Simulation summary

DFT-r2SCAN run on barium platinum oxide Ba3PtO4 [I4/mmm] finished: bulk over shear modulus = 2.76, longitudinal sound speed = 4.22 km/s, transverse sound speed = 2.08 km/s, mean sound speed = 2.34 km/s, Debye temperature = 265 K, minimum lattice thermal conductivity = 0.67 W/(m K)
DFT-r2SCAN run on Mg-In-Ga compound Mg3In4Ga [I4/mmm] (remark: metallic, and in good metals electrons carry most of the heat) finished: bulk over shear modulus = 3.73, longitudinal sound speed = 3.39 km/s, transverse sound speed = 1.51 km/s, mean sound speed = 1.70 km/s, Debye temperature = 179 K, minimum lattice thermal conductivity = 0.45 W/(m K)
DFT-r2SCAN run on Ni-Pt-Cu compound NiPt2Cu [R-3m] (remark: metallic, and in good metals electrons carry most of the heat) finished: bulk over shear modulus = 2.55, longitudinal sound speed = 4.60 km/s, transverse sound speed = 2.34 km/s, mean sound speed = 2.62 km/s, Debye temperature = 327 K, minimum lattice thermal conductivity = 0.91 W/(m K)
DFT-r2SCAN run on nickel zinc boride Ni21Zn2B6 [Fm-3m] (remark: metallic, and in good metals electrons carry most of the heat) finished: bulk over shear modulus = 2.53, longitudinal sound speed = 6.50 km/s, transverse sound speed = 3.31 km/s, mean sound speed = 3.71 km/s, Debye temperature = 519 K, minimum lattice thermal conductivity = 1.6 W/(m K)
DFT-r2SCAN run on Co-Ni compound CoNi4 [I4/m] (remark: metallic, and in good metals electrons carry most of the heat) finished: bulk over shear modulus = 2.19, longitudinal sound speed = 6.18 km/s, transverse sound speed = 3.29 km/s, mean sound speed = 3.67 km/s, Debye temperature = 499 K, minimum lattice thermal conductivity = 1.5 W/(m K)
DFT-r2SCAN run on gold tin antimonide Au3SnSb2 [I4/mmm] (remark: metallic, and in good metals electrons carry most of the heat) finished: bulk over shear modulus = 3.94, longitudinal sound speed = 3.08 km/s, transverse sound speed = 1.34 km/s, mean sound speed = 1.52 km/s, Debye temperature = 158 K, minimum lattice thermal conductivity = 0.39 W/(m K)
DFT-r2SCAN run on CaEu2O6Sb [P21/c] (remark: metallic, and in good metals electrons carry most of the heat) finished: bulk over shear modulus = 2.03, longitudinal sound speed = 5.80 km/s, transverse sound speed = 3.16 km/s, mean sound speed = 3.52 km/s, Debye temperature = 439 K, minimum lattice thermal conductivity = 1.2 W/(m K)
DFT-r2SCAN run on La-Ru-Zn compound La5Ru3Zn2 [I213] (remark: metallic, and in good metals electrons carry most of the heat) finished: bulk over shear modulus = 3.84, longitudinal sound speed = 3.55 km/s, transverse sound speed = 1.56 km/s, mean sound speed = 1.76 km/s, Debye temperature = 182 K, minimum lattice thermal conductivity = 0.45 W/(m K)
r²SCAN+rVV10 run on GeTe4Y2 [C2/m] finished: bulk over shear modulus = 1.76, longitudinal sound speed = 3.49 km/s, transverse sound speed = 1.98 km/s, mean sound speed = 2.20 km/s, Debye temperature = 205 K, minimum lattice thermal conductivity = 0.41 W/(m K)
DFT-r2SCAN run on Ba-Sc-Pt-Ga compound BaScPt2Ga2 [P-3m1] (remark: metallic, and in good metals electrons carry most of the heat) finished: bulk over shear modulus = 3.49, longitudinal sound speed = 3.58 km/s, transverse sound speed = 1.63 km/s, mean sound speed = 1.84 km/s, Debye temperature = 196 K, minimum lattice thermal conductivity = 0.49 W/(m K)
DFT-r2SCAN run on MgPt2Ga2 [Pmmn] (remark: metallic, and in good metals electrons carry most of the heat) finished: bulk over shear modulus = 3.51, longitudinal sound speed = 4.09 km/s, transverse sound speed = 1.86 km/s, mean sound speed = 2.10 km/s, Debye temperature = 244 K, minimum lattice thermal conductivity = 0.66 W/(m K)
DFT-r2SCAN run on Mg-Au-Bi compound Mg5Au4Bi [P4/mmm] (remark: metallic, and in good metals electrons carry most of the heat) finished: bulk over shear modulus = 5.54, longitudinal sound speed = 3.09 km/s, transverse sound speed = 1.18 km/s, mean sound speed = 1.34 km/s, Debye temperature = 148 K, minimum lattice thermal conductivity = 0.42 W/(m K)
r²SCAN+rVV10 run on strontium calcium sulfide Sr2CaS3 [Immm] finished: bulk over shear modulus = 1.49, longitudinal sound speed = 5.67 km/s, transverse sound speed = 3.38 km/s, mean sound speed = 3.74 km/s, Debye temperature = 377 K, minimum lattice thermal conductivity = 0.79 W/(m K)
r²SCAN+rVV10 run on BiCuP2Se6 [R-3] finished: bulk over shear modulus = 1.88, longitudinal sound speed = 3.02 km/s, transverse sound speed = 1.68 km/s, mean sound speed = 1.88 km/s, Debye temperature = 190 K, minimum lattice thermal conductivity = 0.41 W/(m K)
DFT-r2SCAN run on barium copper silicide Ba3Cu4Si2 [C2/m] (remark: metallic, and in good metals electrons carry most of the heat) finished: bulk over shear modulus = 2.37, longitudinal sound speed = 3.56 km/s, transverse sound speed = 1.85 km/s, mean sound speed = 2.07 km/s, Debye temperature = 213 K, minimum lattice thermal conductivity = 0.48 W/(m K)
DFT-r2SCAN run on yttrium rhodium iridium germanide Y2RhIrGe2 [Pmc21] (remark: metallic, and in good metals electrons carry most of the heat) finished: bulk over shear modulus = 2.04, longitudinal sound speed = 4.95 km/s, transverse sound speed = 2.69 km/s, mean sound speed = 3.01 km/s, Debye temperature = 337 K, minimum lattice thermal conductivity = 0.82 W/(m K)
DFT-r2SCAN run on ScCr4Al8 [I4/mmm] (remark: metallic, and in good metals electrons carry most of the heat) finished: bulk over shear modulus = 1.17, longitudinal sound speed = 7.44 km/s, transverse sound speed = 4.71 km/s, mean sound speed = 5.18 km/s, Debye temperature = 615 K, minimum lattice thermal conductivity = 1.5 W/(m K)
DFT-r2SCAN run on ytterbium rhodium boride YbRhB4 [Pbam] (remark: metallic, and in good metals electrons carry most of the heat) finished: bulk over shear modulus = 1.31, longitudinal sound speed = 6.96 km/s, transverse sound speed = 4.28 km/s, mean sound speed = 4.72 km/s, Debye temperature = 654 K, minimum lattice thermal conductivity = 1.9 W/(m K)
DFT-r2SCAN run on half-Heusler BiPtSc finished: bulk over shear modulus = 2.29, longitudinal sound speed = 3.99 km/s, transverse sound speed = 2.10 km/s, mean sound speed = 2.34 km/s, Debye temperature = 246 K, minimum lattice thermal conductivity = 0.57 W/(m K)
DFT-r2SCAN run on Ba2N2O12Si6Sr [P-3] finished: bulk over shear modulus = 1.63, longitudinal sound speed = 6.07 km/s, transverse sound speed = 3.52 km/s, mean sound speed = 3.91 km/s, Debye temperature = 489 K, minimum lattice thermal conductivity = 1.3 W/(m K)
r²SCAN+rVV10 run on barium gold nitride Ba2AuN [R-3m] finished: bulk over shear modulus = 2.30, longitudinal sound speed = 3.05 km/s, transverse sound speed = 1.60 km/s, mean sound speed = 1.79 km/s, Debye temperature = 176 K, minimum lattice thermal conductivity = 0.38 W/(m K)
DFT-r2SCAN run on Ca3Ge3O12Rh2 garnet finished: bulk over shear modulus = 2.17, longitudinal sound speed = 6.74 km/s, transverse sound speed = 3.60 km/s, mean sound speed = 4.02 km/s, Debye temperature = 526 K, minimum lattice thermal conductivity = 1.5 W/(m K)
r²SCAN+rVV10 run on BaSrIrGe [R3m] (remark: metallic, and in good metals electrons carry most of the heat) finished: bulk over shear modulus = 3.12, longitudinal sound speed = 2.57 km/s, transverse sound speed = 1.22 km/s, mean sound speed = 1.37 km/s, Debye temperature = 125 K, minimum lattice thermal conductivity = 0.26 W/(m K)
r²SCAN+U run on FeH2O10P3 [P21/c] finished: bulk over shear modulus = 1.22, longitudinal sound speed = 5.04 km/s, transverse sound speed = 3.15 km/s, mean sound speed = 3.47 km/s, Debye temperature = 456 K, minimum lattice thermal conductivity = 1.2 W/(m K)